Calculated properties

Task: estimate the DFT (r2SCAN) result for Sm3Si2O8Cl [Pnma].
Answer: Sm 5d orbital occupancy per atom 1.2, samarium 5d band centre (filled states only, valence band top at zero) -2.83 eV, Si 3p orbital occupancy per atom 0.9, silicon 3p band centre (filled states only, valence band top at zero) -3.80 eV, O 2p orbital occupancy per atom 5.0 and oxygen 2p band centre (filled states only, valence band top at zero) -2.21 eV

Task: estimate the DFT (r2SCAN) result for Ba2CaPd4Sn3 [No. 115].
Answer: Sn 5p orbital occupancy per atom 3.2 and band center ε_5p − E_F of occupied Sn states -2.33 eV

Task: estimate the DFT (r2SCAN) result for LiCu3TiSe4 [P-43m].
Answer: Cu 3d orbital occupancy per atom 9.7, copper 3d band centre (filled states only, valence band top at zero) -2.05 eV, Ti 3d orbital occupancy per atom 2.9, titanium 3d band centre (filled states only, valence band top at zero) -2.62 eV, Se 4p orbital occupancy per atom 4.8 and selenium 4p band centre (filled states only, valence band top at zero) -3.43 eV

Task: estimate the DFT (r2SCAN) result for CaPt2SrZn [No. 44].
Answer: Pt 5d orbital occupancy per atom 9.4, band center ε_5d − E_F of occupied Pt states -3.12 eV, Zn 3d orbital occupancy per atom 10 and band center ε_3d − E_F of occupied Zn states -7.37 eV

Q: What does DFT (r2SCAN) give for manganese ferrocyanide (Mn2Fe(CN)6) [No. 162]?
A: The Mn 3d orbital occupancy per atom is 5.2, the manganese 3d band centre (filled states only, valence band top at zero) is -2.00 eV, the Fe 3d orbital occupancy per atom is 6.8, the iron 3d band centre (filled states only, valence band top at zero) is -2.19 eV, the C 2p orbital occupancy per atom is 2.4 and the carbon 2p band centre (filled states only, valence band top at zero) is -4.48 eV.

Q: What does r2SCAN+rVV10 give for P2SeSr4 [No. 227]?
A: The P 3p orbital occupancy per atom is 5.0, the phosphorus 3p band centre (filled states only, valence band top at zero) is -0.50 eV, the Se 4p orbital occupancy per atom is 5.5 and the selenium 4p band centre (filled states only, valence band top at zero) is -1.72 eV.

Task: estimate the r2SCAN+U result for CoIn2TeO8 [Cmmm].
Answer: Co 3d orbital occupancy per atom 6.8, band center ε_3d − E_F of occupied Co states -4.61 eV, In 5s orbital occupancy per atom 0.5, band center ε_5s − E_F of occupied In states -5.34 eV, In 5p orbital occupancy per atom 0.7 and band center ε_5p − E_F of occupied In states -3.74 eV

Q: What does r2SCAN+rVV10 give for TlHgBr3 [P21/m]?
A: The Tl 6s orbital occupancy per atom is 2.0, the thallium 6s band centre (filled states only, valence band top at zero) is -3.33 eV, the Tl 6p orbital occupancy per atom is 0.8, the Hg 5d orbital occupancy per atom is 9.9, the mercury 5d band centre (filled states only, valence band top at zero) is -5.88 eV and the Br 4p orbital occupancy per atom is 5.5.

Q: What does DFT (r2SCAN) give for CuFeSe4 [P2/m]?
A: The Cu 3d orbital occupancy per atom is 9.6, the band center ε_3d − E_F of occupied Cu states is -2.65 eV, the Fe 3d orbital occupancy per atom is 6.5, the band center ε_3d − E_F of occupied Fe states is -3.09 eV, the Se 4p orbital occupancy per atom is 4.4 and the band center ε_4p − E_F of occupied Se states is -3.94 eV.

Q: What does DFT (r2SCAN) give for NiPtGe2 [Pmn21]?
A: The Ni 3d orbital occupancy per atom is 8.9, the band center ε_3d − E_F of occupied Ni states is -2.31 eV, the Pt 5d orbital occupancy per atom is 8.9, the band center ε_5d − E_F of occupied Pt states is -4.63 eV, the Ge 4s orbital occupancy per atom is 1.5 and the band center ε_4s − E_F of occupied Ge states is -9.33 eV.

Q: What does DFT (r2SCAN) give for B3FO10Pb6 [No. 57]?
A: The Pb 6s orbital occupancy per atom is 1.8, the lead 6s band centre (filled states only, valence band top at zero) is -5.49 eV, the Pb 6p orbital occupancy per atom is 1.0, the lead 6p band centre (filled states only, valence band top at zero) is -2.81 eV, the B 2p orbital occupancy per atom is 1.0 and the boron 2p band centre (filled states only, valence band top at zero) is -4.42 eV.

Task: estimate the DFT (r2SCAN) result for CaGeO6Pt [No. 163].
Answer: Pt 5d orbital occupancy per atom 7.2, platinum 5d band centre (filled states only, valence band top at zero) -4.78 eV, Ge 4s orbital occupancy per atom 0.6, germanium 4s band centre (filled states only, valence band top at zero) -7.35 eV, Ge 4p orbital occupancy per atom 0.9 and germanium 4p band centre (filled states only, valence band top at zero) -4.79 eV